{"compound": "dolomite-type B₂BaO₆Sn", "method": "r²SCAN", "energy above competing phases [meV/atom]": -22}
{"compound": "Li₂TbIn intermetallic", "space_group": "Fm3̄m", "system": "temperature: 300", "method": "GGA-PBEsol", "Seebeck coefficient without doping at 300 K on which both models of scattering agree [μV/K]": -14}
{"compound": "double perovskite AgCs₂F₆In", "method": "HSE", "computed band gap [eV]": 4.14}
{"compound": "potassium barium ruthenium arsenide KBaRu₄As₄", "space_group": "Cmmm", "method": "r²SCAN", "width of the hyperbolic range of photon energy [eV]": 0.00, "chroma C*": 4, "lightness L*": 71, "redness a*": 3, "yellowness b*": 2, "least plasma energy over polarisations [eV]": 2.18}
{"compound": "CaMn₂Bi₂ intermetallic", "space_group": "P2₁/m", "method": "HSE", "computed band gap [eV]": 0.36}
{"compound": "lithium aluminum fluoride LiAlF₄", "space_group": "Cccm", "method": "r2SCAN+rVV10", "magnetic moment [μB per atom]": 0.00}
{"compound": "zinc fluoride ZnF₃", "space_group": "I4/mcm", "method": "GGA-PBEsol", "volume [Å³ per atom]": 13.4}
{"compound": "CuLi₂PSi", "space_group": "Pmm2", "method": "r²SCAN", "magnetic moment [μB per atom]": 0.00}
{"compound": "vacancy-ordered double perovskite Br₆Rb₂Sn", "space_group": "Fm3̄m", "method": "HSE", "computed band gap [eV]": 2.23}
{"compound": "mercury iodide HgI₄", "space_group": "Cmcm", "method": "r2SCAN+rVV10", "density [g/cm³]": 5.70, "cohesive energy [eV/atom]": 1.44, "states at Fermi level [per eV per atom]": 0.18}
{"compound": "SrRh4Ga3Ge3", "space_group": "P-6m2", "method": "r²SCAN", "share of sunlight that a flat surface absorbs [%]": 36, "plasmonic quality −ε1/ε2 at 633 nm": 0.40, "reflectance at 633 nm [%]": 61, "transmittance of daylight through a film 10 nm thick [%]": 29, "contrast of the reflectance between polarisations at 633 nm [points]": 6, "mean ε2 of the transitions between bands from 800 to 2500 nm": 52.1}
{"compound": "sodium mercury lead antimonide Na₃Hg₃Pb₂Sb", "space_group": "P6₃/mcm", "method": "r²SCAN", "magnetic moment [μB per atom]": 0.00}
{"compound": "barium tin oxide BaSnO₂", "space_group": "C2/c", "method": "HSE", "computed band gap [eV]": 2.74}
{"compound": "strontium phosphide SrP₅", "space_group": "P2₁/m", "method": "r²SCAN", "formation energy [eV per atom]": -0.49}
{"compound": "Mg₂Au₂InGa intermetallic", "space_group": "P4̄m2", "method": "r²SCAN", "least plasma energy over polarisations [eV]": 7.18, "share of sunlight that a flat surface absorbs [%]": 21, "plasmonic quality −ε1/ε2 at 633 nm": 2.90, "reflectance at 633 nm [%]": 86, "transmittance of daylight through a film 10 nm thick [%]": 49}
{"compound": "AsH₃MnO₆", "space_group": "P6₃", "method": "r²SCAN", "remark": "the magnetic order is undecided", "largest atomic moment [μB]": 2.41, "magnetisation [T]": 0.00, "lead of parallel spins over the best other order [meV per magnetic atom]": 0.0}
{"compound": "CaIn₈ intermetallic", "space_group": "Fmmm", "method": "r²SCAN", "formation energy [eV per atom]": -0.16}
{"compound": "BiO₄P", "space_group": "C2/c", "method": "r2SCAN+rVV10", "magnetic moment [μB per atom]": 0.00}
{"compound": "NaMgPdH6", "space_group": "F-43m", "method": "r²SCAN", "volume [Å³ per atom]": 8.7}
{"compound": "Na7LiO4", "space_group": "P-43m", "method": "r²SCAN", "magnetic moment [μB per atom]": 0.00}
{"compound": "copper zinc gallium sulfide CuZn₂GaS₄", "space_group": "I4̄", "method": "DD-r2SCANH with spin-orbit coupling", "computed band gap [eV]": 2.80}
{"compound": "LuSnSbO6", "space_group": "P312", "method": "a calculation of effective masses (r2SCAN on HSE06's structure, without spin-orbit coupling)", "mean hole mass [mₑ]": 5.52, "density-of-states mass of the electrons [mₑ]": 0.35, "electron mass in the lightest direction [mₑ]": 0.34, "electron mass in the heaviest direction [mₑ]": 0.40, "electrons' distance to the next band at their edge [eV]": 3.49, "density-of-states mass of the holes [mₑ]": 20.94}
{"compound": "hP16-B₃W", "method": "r²SCAN", "magnetic moment [μB per atom]": 0.00}
{"compound": "calcium silver silicide Ca₄AgSi₄", "space_group": "Immm", "method": "r²SCAN", "magnetic moment [μB per atom]": 0.04}